When CH₂CHCHCH₂* on Ru(10-11) (slab cell with a surface area of 0.93 nm²) is calculated with RPBE//rev-vdW-DF2, the coverage-averaged adsorption energy at 1.1/nm², per adsorbate, negative when stable is -1.27 eV, the coverage-averaged adsorption energy at 2.2/nm², per adsorbate, negative when stable is -1.12 eV, the coverage-averaged adsorption energy at 3.2/nm², per adsorbate, negative when stable is -0.86 eV and the coverage-averaged adsorption energy at 4.3/nm², per adsorbate, negative when stable is -0.18 eV. When an ethylbenzene adlayer on Mo(110) (1.75 nm² cell, PhEt: ethylbenzene) is calculated with r2SCAN+rVV10//rev-vdW-DF2 (remark: not checked against measurements; at best metastable in rev-vdW-DF2; a forced packing, past saturation), the coverage-averaged adsorption energy at 3.4/nm², per adsorbate, negative when stable is -1.62 eV.